Simulation summary

## alpha-Al2O3 [R-3c], carbon replacing oxygen paired with gallium replacing aluminum (C_{O}–Ga_{Al}), charge +1, spin 1/2, about C1 symmetry, nucleus: O with 4 Al at 1.83 to 1.99 Å, 2.74 Å from the atom with the most spin
HSE06 hybrid DFT results
remark: this charge is never the stable one
local p-channel spin population (PAW-sphere projection): 0.018 electrons

## monoclinic HfO2 [P21/c], S on O's site next to Ti on Hf's site, charge -2, spin 1, on the O site with 3 Hf at a mean 2.08 Å, about C1 symmetry, nucleus: O with 2 Hf at 1.99 to 2.03 Å and 1 Ti at 2.19 Å, 2.19 Å from the atom with the most spin
HSE06 hybrid DFT results
local p-channel spin population (PAW-sphere projection): -0.001 electrons

## monoclinic ZrO2 [P21/c], Y on Zr's site next to a vacancy of O, charge 0, spin 1/2, on the O site with 3 Zr at a mean 2.09 Å, about C1 symmetry, nucleus: O with 2 Zr at 2.03 to 2.07 Å and 1 Y at 2.24 Å, 3.67 Å from the atom with the most spin
HSE06 hybrid DFT results
local p-channel spin population (PAW-sphere projection): 0.008 electrons